Calculations on the (010) surface of BaCaZn (C2/m) (8.9 Å film) with HSE06 yield a workfunction of 2.5 eV.
With HISS, we obtain for hexagonal La6ZnBi2(10-10) (P-62m, #189) (22.4 Å thick film) a workfunction of 2.7 eV.
With r²SCAN+SOC, we obtain for the (100) surface of BaMg2AuAg (I4mm) (6.7 Å film) a workfunction of 3.2 eV.
With PBEsol, we obtain for cubic MgNbCo2(110) (Fm-3m, #225) (4.2 Å thick film) a workfunction of 4.2 eV.
With r2SCAN, we obtain for the (101) surface of V4SiSb2 (I4/mcm) (4.2 Å film) a workfunction of 4.5 eV.
Calculations on the (10-11) surface of Ta2Mo5 (R-3m) (11.4 Å film) with r²SCAN+SOC yield a workfunction of 3.9 eV.
With r2SCAN, we obtain for rhombohedral Ta2Nb5Co6(10-11) (R-3m, #166) (8.4 Å thick film) a workfunction of 4.3 eV.
With r2SCAN, we obtain for the (100) surface of MgCuZn2Se4 (I-42m) (14.0 Å film) a workfunction of 5.4 eV.
With PBEsol, we obtain for the (001) surface of V2Mo13 (P-1) (12.7 Å film) a workfunction of 3.9 eV.
Calculations on tetragonal YCuAs2(100) (I4/mmm, #139) (7.7 Å thick film) with r2SCAN yield a workfunction of 4.5 eV.
Calculations on orthorhombic La5AuSn2(010) (Pbam, #55) (12.8 Å thick film) with r2SCAN yield a workfunction of 2.4 eV.
With HSE06, we obtain for tetragonal TiRu2Pt2Al3(110) (P4mm, #99) (6.5 Å thick film) a workfunction of 4.7 eV.
With r2SCAN, we obtain for cubic TaRhCuGa(110) (F-43m, #216) (6.5 Å thick film) a workfunction of 4.6 eV.
Calculations on trigonal SrPtPdO6(11-20) (P312, #149) (7.8 Å thick film) with r2SCAN yield a workfunction of 6.5 eV.
With HISS, we obtain for orthorhombic AgCuAu2Sn2(110) (Cmme, #67) (8.0 Å thick film) a workfunction of 4.6 eV.
Calculations on rhombohedral Ba3As(11-20) (R-3m, #166) (6.9 Å thick film) with HSE12s yield a workfunction of 2.4 eV.
Calculations on cubic Mg2NbIr(110) (F-43m, #216) (13.5 Å thick film) with r2SCAN yield a workfunction of 3.9 eV.
Calculations on tetragonal VPtGa(110) (I4mm, #107) (7.8 Å thick film) with PBEsol yield a workfunction of 4.5 eV.
Calculations on tetragonal V4Mo5(110) (I4/mmm, #139) (19.4 Å thick film) with r²SCAN+SOC yield a workfunction of 4.7 eV.
With optB88-vdW, we obtain for trigonal Au5CuSn6(11-20) (P-31m, #162) (11.2 Å thick film) a workfunction of 4.3 eV.
Calculations on rhombohedral Ca4Ga2Al(10-11) (R-3m, #166) (8.7 Å thick film) with LDA yield a workfunction of 3.0 eV.
Calculations on MnP-type palladium monosilicide(110) (Pnma, #62) (8.7 Å thick film) with HSE06 yield a workfunction of 4.6 eV.
Calculations on tetragonal Pt2CuAl(100) (I4/mmm, #139) (4.0 Å thick film) with r2SCAN (remark: doubtful) yield a workfunction of 5.1 eV.
Calculations on the (100) surface of TaPd3 (Pmmn) (11.3 Å film) with r²SCAN+SOC yield a workfunction of 4.8 eV.
Calculations on a (0001)-oriented slab of NbCo3 (roughly 14 angstroms thick) with LDA yield a workfunction of 4.9 eV.
Calculations on tetragonal Ti2Pt(100) (I4/mmm, #139) (7.8 Å thick film) with r2SCAN yield a workfunction of 3.7 eV.
Calculations on orthorhombic ScZnSn(010) (Pnma, #62) (6.4 Å thick film) with HSE06 yield a workfunction of 4.1 eV.
Calculations on the (11-20) surface of Ta2W3Mo4 (P-3m1) (8.9 Å film) with HSE06 yield a workfunction of 4.6 eV.
With PBEsol, we obtain for triclinic CsVSSe2(100) (P-1, #2) (10.9 Å thick film) (remark: doubtful) a workfunction of 3.8 eV.
With HSE06, we obtain for tetragonal Mg4In2N(110) (I41/amd, #141) (4.6 Å thick film) a workfunction of 3.7 eV.
Calculations on triclinic V2Ni13(100) (P-1, #2) (8.5 Å thick film) with HSE06 yield a workfunction of 4.5 eV.
Calculations on hexagonal Ti2SnN(11-20) (P63/mmc, #194) (7.8 Å thick film) with r2SCAN yield a workfunction of 3.7 eV.